Calculated properties

Formula	Symmetry	Case	Functional	Remark	Result
zinc-blende GaAs	F-43m	Zn on Ga's site next to a vacancy of As, net spin 1 μB at charge -1 and 0 μB at charge -2	HSE06	one charge is never the lowest (negative U)	mass-weighted displacement ΔQ between the charge states (-1/-2) 8.39 amu^½ Å; largest displacement of an atom between the charge states (-1/-2) 0.73 Å
wurtzite ZnO	P63mc	Pt on Zn's site, net spin 0 μB at charge 0 and 1 μB at charge -1, in a metastable form at charge 0	HISS	-	mass-weighted displacement ΔQ between the charge states (0/-1) 3.19 amu^½ Å; largest displacement of an atom between the charge states (0/-1) 0.24 Å